We ran PET-MAD-S 1.6+D3(BJ) (machine-learned potential) on GePt<sub>2</sub>SiTi<sub>2</sub> (space group No. 160) (biaxially strained by +2% in the (11-20) plane, cell otherwise fixed) and found that its total energy per atom referenced to zero strain is 15.64 meV atom⁻¹ and its half-trace of the in-plane stress tensor (compression negative) is 7.118 GPa.